Calculated properties

[r2SCAN] AgHoSn [P6₃mc, No. 186]: silver electric field gradient (Vzz) = 1.18 ×10²¹ V/m², ηQ(Ag) = 0.00, tin electric field gradient (Vzz) = 5.85 ×10²¹ V/m², ηQ(Sn) = 0.00
[r2SCAN] Ba5(O2)(PO4)3 [P63/m]: phosphorus electric field gradient (Vzz) = 0.44 ×10²¹ V/m², ηQ(P) = 0.01
[r2SCAN+rVV10] InPo₂Y [R3̄m, No. 166]: yttrium electric field gradient (Vzz) = -0.78 ×10²¹ V/m², ηQ(Y) = 0.00, indium electric field gradient (Vzz) = -0.92 ×10²¹ V/m², ηQ(In) = 0.00, unsigned quadrupole coupling constant (QCC) of In = 17.1 MHz, maximum indium nuclear quadrupole resonance (NQR) frequency = 2.85 MHz
[r2SCAN] GaPd₂Sr₃ [Pnma, No. 62]: gallium electric field gradient (Vzz) = 5.46 ×10²¹ V/m², ηQ(Ga) = 0.28, unsigned quadrupole coupling constant (QCC) of Ga = 22.6 MHz, maximum gallium nuclear quadrupole resonance (NQR) frequency = 11.4 MHz